Simulation summary

Within MACE-MPA-0 (machine-learned potential), Zr3MoSi2 (Fmm2) is found to have a formation energy from the elements of -0.62 eV atom⁻¹.

Al4PAs2Sb (P-42m) was studied in DFT (PBEsol), where its vt (polycrystal) equals 3.226 km/s and its Debye temperature from elastic wave velocities equals 371.9 K.

Within hybrid DFT (HSE06), HfTiCoNi (Amm2, #38) is found to have a formation energy from the elements of -0.23 eV atom⁻¹.

AgLiIn2Se4 (I-4, #82) was studied in WC, where its volume equals 26.6 Å^3/atom.

Within MS1, Pd2Au (C2/c, #15) is found to have a calculated bandgap of 0.00 eV.

Within PET-MAD-S 1.6 (machine-learned potential), Sc2AuIn (P4/mmm) is found to have a VRH shear modulus G of 31.25 GPa, an E_VRH of 82.38 GPa, an elastic modulus C11 of 105.5 GPa, an elastic modulus C12 of 52.55 GPa, an elastic modulus C13 of 67.30 GPa and an elastic modulus C33 of 94.98 GPa.

CaLaRu2Sn2 (P4mm, #99) was studied in DFT (PBEsol) (remark: without LO-TO splitting), where its ω_max(Γ) equals 220 1/cm.

Within hybrid DFT (HSE06), Ba4SbICl4 (Cm, #8) is found to have a formation energy from the elements of -2.29 eV atom⁻¹.